First-principles data

* baddeleyite-type HfO<sub>2</sub>, W substitutional on Hf complexed with an O vacancy, charge 0, spin 1, on the O site with 4 Hf at a mean 2.20 Å, about C1 symmetry, nucleus: Hf with 7 O at 2.04 to 2.25 Å, 3.4 Å from the atom with the most spin: PBEsol on HSE06 geometries local spin population from Voronoi analysis 0.012 electrons
* 4H-SiC (space group P63mc), Mg on Si's site next to P on Si's site, 4H polytype, charge 0, spin 1/2, on the quasi-cubic site of Si and the quasi-cubic site of Si, about C1 symmetry, nucleus: Si with 4 C at 1.85 to 1.89 Å, 1.85 Å from the atom with the most spin: HSE06 local spin population from Voronoi analysis 0.001 electrons, local s-channel spin population (PAW-sphere projection) -0.003 electrons, PAW-sphere p spin population of the atom -0.008 electrons, d-orbital spin population in the atom's PAW sphere 0.009 electrons
* diamond cubic Si (space group Fd-3m), Au on Si's site next to interstitial Li, charge -1, spin 1/2, about C1 symmetry, nucleus: Si with 4 Si at 2.36 to 2.37 Å, 5.85 Å from the atom with the most spin: DD-PBE0 on HSE06 geometries local spin population from Voronoi analysis 0.036 electrons
* zinc-blende GaAs (space group F-43m), Pd substitutional on Ga, charge -1, spin 1, about C3v symmetry, nucleus: Ga with 4 As at 2.45 to 2.47 Å, 3.95 Å from the atom with the most spin, mean of 6 alike: r²SCAN on HSE06 geometries (remark: the ground state is unsure; sensitive to the k-mesh) local spin population from Voronoi analysis 0.023 electrons